DFT results

At the r2SCAN meta-GGA level, EuAuSi (#187) shows a shear modulus of 29 GPa and a Young's modulus (Y) of 77 GPa.
At the DFT (PBE) level, GdPS (#62) shows a shear modulus of 56 GPa and a Young's modulus (Y) of 136 GPa.
At the r2SCAN meta-GGA level, Sc₅Ir₁₃Pt₂ (#123) shows a shear modulus of 126 GPa and a Young's modulus (Y) of 324 GPa.
At the r2SCAN meta-GGA level, CaNiIn₂ (#63) shows a shear modulus of 35 GPa and a Young's modulus (Y) of 88 GPa.
According to r2SCAN meta-GGA, CeMg₂Ni₈B (#166) has a shear modulus of 72 GPa and a Young's modulus (Y) of 188 GPa.
According to DFT (PBE), Heusler TmAu2In (Fm-3m) has a shear modulus of 22.1 GPa and a Young's modulus (Y) of 61 GPa.
At the r2SCAN meta-GGA level, Ba₂InGaO₅ (#74) shows a shear modulus of 54 GPa and a Young's modulus (Y) of 139 GPa.
According to r2SCAN+rVV10, Na₄SiSe₄ (#137) has a shear modulus of 4.7 GPa and a Young's modulus (Y) of 12.9 GPa.
According to r2SCAN meta-GGA, Ta2Co3Si (P63/mmc) has a shear modulus of 134 GPa and a Young's modulus (Y) of 345 GPa.
According to r2SCAN meta-GGA, NbAuAl (#187) has a shear modulus of 69.5 GPa and a Young's modulus (Y) of 183 GPa.
At the DFT (PBE) level, LiAuS (P42/ncm) shows a shear modulus of 12 GPa and a Young's modulus (Y) of 34 GPa.
At the DFT (PBE) level, IrIn2 (Fddd) shows a shear modulus of 33.8 GPa and a Young's modulus (Y) of 92 GPa.